DFT results

orthorhombic V2O5 (No. 59) by r²SCAN+D4 -> density ρ 3.46 g cm⁻³, energy above the lowest-energy combination of other phases 14 meV/atom [experiment: density 3.357 g/cm³ (rhombic, 291 K)]
Fe2MnGa (No. 11) by DFT-r2SCAN -> density ρ 7.73 g cm⁻³, energy above the lowest-energy combination of other phases 20 meV/atom, cohesion energy 3.97 eV/atom, DOS at E_F 0.42 per eV per atom